According to HSE06 (partly with r2SCAN force constants) + T-matrix and Boltzmann transport, an aluminum interstitial in alpha-gallium(III) nitride (charge +1, no free-carrier scattering, 1e20 defects/cm³, averaged over directions) (remark: the same calculation in r2SCAN missed its lab check on dopants that give free carriers; the defect's scattering is probably a little low; rough, as an atom is too loosely held to be harmonic) has a lattice thermal conductivity at 300 K (free paths limited by boundaries to 20 nm) of 14.7 W/(m K), a lattice thermal conductivity at 300 K (free paths limited by boundaries to 100 nm) of 29.7 W/(m K) and a lattice thermal conductivity at 300 K (free paths limited by boundaries to 1000 nm) of 50.3 W/(m K).

According to r2SCAN on HSE06 geometries, a phosphorus–magnesium defect pair (P<sub>In</sub>–Mg<sub>In</sub>) in cubic indium(III) phosphide (space group F-43m) (charge 0, spin 1/2, about C1 symmetry, nucleus: Mg with 4 P at 2.50 to 2.64 Å, part of the defect, 4.78 Å from the atom with the most spin) (remark: the isotropic part lacks core polarization) has an isotropic ²⁵Mg hyperfine coupling a of 0.38 MHz and an axial ²⁵Mg hyperfine coupling b (A∥ = a + 2b) of -0.03 MHz.

According to RPBE on r2SCAN geometries, dissolved Cr in TiSi2 (space group Cmcm) (rich limits set by the pure elements or spontaneous vacancies, ignoring other compounds) (remark: not checked against measurements) has an equilibrium activation energy of diffusion as an interstitial, from its most stable site (Ti-rich) of 4.53 eV and an equilibrium activation energy of diffusion as an interstitial, from its most stable site (Si-rich) of 4.54 eV.

According to HSE, interstitial Pd in wurtzite InN (space group P63mc) (remark: a lower state may be missing; a charge may not be stable; a further charge may be stable; this method missed its lab check) has a highest stable charge of 2 e.

At the rev-vdW-DF2 level, the band of the bend of SiH bonded to Ge and two Si (4 modes per cell) at the reacting site before the step H* + H* → H2(g) (at two bonded surface atoms (Si-H and Ge-H)) on H-covered Si(110) (1.3 nm² cell) (remark: not checked against measurements) shows an infrared intensity (per cell, field normal to the surface) of 1.9 km/mol.

According to LAK with a full core hole on r2SCAN geometries, an O atom (neighbours Zn at 1.87 Å (which has 4 O), Ga at 1.97 Å (5 O), In at 2.13 Å (6 O), In at 2.34 Å (7 O)) in a-InGaZnO (In:Ga:Zn = 3:1:2) (defect-free, quenched sample 6, 1 eV broadening, energy scale calibrated to ZnO's measured peak) (remark: not checked against measurements; a learned potential made the glass) has a peak cross-section of the O K-edge absorption (1st of 2 peaks) of 1.30 Mb and a peak cross-section of the O K-edge absorption (2nd of 2 peaks) of 0.51 Mb.

According to ωB97X-D3(BJ), the transition state of the gas-phase addition MoO2(acac)2 + HCHO → Mo(HCOO)(acac)2(OH) (triplet path, step 2 of 2; acac: acetylacetonate) has a magnitude of the imaginary frequency of 2095 cm-1, a total Hirshfeld charge on the first reactant's atoms of 0.02 e and a net spin population on the first reactant's atoms of 1.26.

At the r²SCAN level, cleavage through a sheet of Pd on Mo sites in the (001) plane of MoSi2 (space group I4/mmm) (C11b structure, 2.44 Pd per nm² or 1 per 4 primitive cells of the plane, neutral cell, cut between atomic planes 1.33 Å apart, with Si outermost on both sides, with Pd on the relaxed surface after cleaving) (remark: may depend on the slab's thickness) shows a work function (of the face with Pd) of 4.96 eV.